First-principles data

| Compound | System | Theory | Remark | Result |
|---|---|---|---|---|
| bare (101̄0) facet of hexagonal wurtzite ZnO | surface O atom (bonded to 3 Zn, and to Zr of the adsorbate; 0.3 Å above the adsorbate-free surface's top heavy atom) beside the adsorbed product of the step Zr(NMe2)4 → Zr(NMe2)3* + NMe2*, coverage 0.75 per nm² | r²SCAN on r²SCAN+rVV10 geometries | the product may have lower forms | ground-state partial charge on O from Bader analysis -1.29 e; Bader charge on O in the core-hole state, including the charge of the hole -0.82 e |
| amorphous Si3N4 with 4.3 NH2 and 4.3 NH per nm² | band of the symmetric N-H stretch of NH2 bonded to Si (2 modes per cell) at the reacting site before the step N-H* + SiMe3(NMe2) → N-SiMe3* + HNMe2, 1.2 nm² cell | rev-vdW-DF2 | such values missed their lab check in r2SCAN+rVV10; one small patch, and a learned potential made the glass | intensity-weighted ⟨ν̃_harm⟩ 3384 cm⁻¹ |
| O vacancy with added NH near the a-HfO₂/a-InGa₃Zn₂O₈ interface | 0.2 Å into the amorphous HfO2 from interface 1 | r2SCAN | one site in one model; includes a wider rearrangement of the stack; a lower structure may be missing; the passivant doesn't stay bonded at the defect; not checked against measurements | E_bind(NH) (relative to the isolated radical, Fermi energy at the VBM of amorphous InGa₃Zn₂O₈, positive if exothermic) 7.52 eV |
| oxygen vacancy near the interface of silicon (001) with Si₂N₂O | 4.0 Å into the amorphous Si2N2O from interface 1, at a site bonded to 2 Si | TASK | one site in one model; one charge is only metastable; the same calculation in HSE06 missed its lab check | E_t − E_v (+2/+1), Si -0.06 eV; E_t − E_v (+2/0), Si -0.77 eV; E_t − E_v (+1/0), Si -1.49 eV |